r2SCAN on r2SCAN+rVV10 geometries predicts that a C atom (bonded to O and W, and to 3 W of the surface; C-O 1.38 Å, C-W 2.59 Å, C-surface W 2.02 to 2.29 Å; one of 2 alike) of intact adsorbed W(CO)6 on bare W(110) (coverage 0.88 per nm²) (remark: partly dissociated, with a bond stretched by over 18%; at best metastable, as a reacted form is lower) has a Bader charge on C in the ground state of -0.33 e, a Bader charge of C with the core hole (hole charge included) of -0.79 e and a gain in QTAIM electron population of the adsorbate due to the core hole (exaggerates the charge transfer) of 1.05.
PBEsol ΔSCF on r2SCAN+rVV10 geometries gives a surface O atom (bonded to 3 Al, and to Ti of the adsorbate; 0.1 Å below the adsorbate-free surface's top heavy atom; O-Al 1.79 to 1.99 Å, O-adsorbate Ti 2.19 Å) beside intact adsorbed TiBr4 on pristine α-Al₂O₃(0001) (0.73 nm⁻² coverage) (remark: its lab check passed, but had no case like this; partly dissociated, with a bond stretched by over 18%) an O 1s BE (vs. E_vac of the adsorbate-free surface, one-point calibration to experiment) of 536.10 eV and an O 1s chemical shift referenced to the substrate's own O 1s line of 0.64 eV.
rev-vdW-DF2 predicts that an ordered monolayer of the carboxylic acid C3H6O2 (R-COOH → RCOO* + ½ H2, R = ethyl) on clean nickel (111) surface (packing density 3.85 molecules/nm², 1 per supercell) (remark: not checked against measurements; uncertain by about 0.2 μB) has a Δμ_spin of the ferromagnetic slab (coated − uncoated) of 0.1 μB per molecule.
RPBE on r2SCAN geometries gives the recoil ejection of H from the surface of Si0.5Ge0.5(100)-(2×1), with one H on each dimer atom, then modified (added HCl: 3.3 per nm²) (kick along the outward normal to the H atom, which has 1 H-Ge bond to the surface and lies 2.10 Å below the highest atom, 1.22 nm² cell at 0 K) (remark: not checked against measurements) a rigid dissociation energy for loss of neutral H (no atoms relaxed) of 2.96 eV.
HSE06-D3//r2SCAN+rVV10 predicts that adsorbed SF₆ on clean GaAs(110) (undissociated, 0.74 molecules/nm²) (remark: the same calculation in r2SCAN+rVV10 missed its lab check; at best metastable, as a reacted form is lower in r2SCAN+rVV10) has a binding energy to the surface (negative if bound) of -0.28 eV.
LAK with a full core hole on r2SCAN geometries gives an O atom (neighbours Ga at 1.85 Å (which has 4 O), Zn at 1.92 Å (4 O), Zn at 1.94 Å (4 O)) in a-GaZnO (Ga:Zn = 1:2) (defect-free, melt-quenched sample 1, broadened by 1 eV, energy scale aligned to the experimental peak of ZnO) (remark: such values missed their lab check; a learned potential made the glass) a position of the 5th of 5 absorption peaks at the O K edge of 546.0 eV.
DFT-r2SCAN gives an In atom (bonded to 6 O; to 5 O without the defect; 2.87 Å from the defect) at an O vacancy holding one H (charge +1; as H on metal; the missing O was bonded to 4 In; nearest metals In at 2.0 Å, In at 2.3 Å, In at 2.5 Å, In at 2.9 Å and Zn at 3.4 Å) in amorphous In-Zn oxide (In:Zn = 5:1) (remark: such values missed their lab check, which had only other elements; a learned potential made the glass) a ¹¹⁵In nuclear quadrupole coupling constant (C_Q) of -290 MHz and an asymmetry η_Q of the quadrupole coupling tensor of 0.12.
rev-vdW-DF2 predicts that the band of the symmetric C-H stretch of CH3 bonded to N (the higher in wavenumber of 2 such; one mode per cell) at the reacting site after the step N-H* + Hf(NMe2)4 → N-Hf(NMe2)3* + HNMe2 on amorphous Si₃N₄ slab bearing 4.3 NH₂ and 4.3 NH per square nanometer of surface (1.2 nm² supercell) (remark: not checked against measurements; one small patch, and a learned potential made the glass; the product may have lower forms) has an integrated IR absorption intensity per cell, polarised along the surface normal of 20 km/mol.
r2SCAN with semicore states predicts that an In atom (bonded to 6 O at 2.08 to 2.49 Å) in a-InGaO (In:Ga = 1:1) (quenched structure 6, no defects) (remark: such values missed their lab check, which had only other elements; a learned potential made the glass) has a ¹¹⁵In nuclear quadrupole coupling constant (C_Q) of -235 MHz.
rev-vdW-DF2//r2SCAN+rVV10 gives the etch step *Zn + *OH + HF(g) + NH3(g) → *Zn-F + H2O(g) + NH3(g) (HF turning OH into H2O, with NH3 as the proton's relay) on wurtzite-phase ZnO(0001) with a bridging OH density of 5.6 nm⁻² (1.08 nm² supercell) (remark: not checked against measurements; a better way to the gas may need less; a higher saddle may lie on the way; a lower path may exist; the polar slab has an unscreened field; the saddle covers only a later part of the step) an overall activation energy (maximum energy rise from any state to any later state, desorption included) of 1.83 eV.
DFT-HSE06 predicts that a substitutional H impurity at the C site in 4H-silicon carbide (space group P6₃mc) (4H, C k site, -1 charge state, off-center H) (remark: from a small supercell, whose images affect the defect strongly) has a distance r(H–Si) to the nearest Si (counting atoms neighbouring H or its initial position) of 1.53 Å, an interatomic distance from H to its 2nd nearest Si among the neighbours of H and of its original site of 1.70 Å, a distance r(H–Si) to the 3rd nearest of the Si atoms adjacent to H or to its site before relaxation of 2.29 Å, a distance r(H–C) to the nearest C (counting atoms neighbouring H or its initial position) of 2.42 Å and a distance r(H–Si) to the 4th nearest Si (counting atoms neighbouring H or its site before relaxation) of 2.53 Å.
HSE06-D3(BJ)//r2SCAN+rVV10 predicts that the etch step (*Si)2(*SiF)SiF + ClF(g) → (*Si)2SiF2 + *SiClF (ClF breaking the Si-Si dimer bond) on Si(100)(2×1) with two F atoms per dimer (one on each Si) (1.18 nm² supercell) (remark: its k-points omit Γ, so the gap may be too wide) has a computed band gap of the thin slab before the reaction step, including surface states of 1.88 eV, a HOMO level of the slab before the etch step (E_vac = 0) of -7.13 eV, a lowest unoccupied level of the slab relative to the vacuum level before reaction of -5.25 eV and a computed thin-slab energy gap at the reaction saddle point, taking surface states into account of 1.80 eV.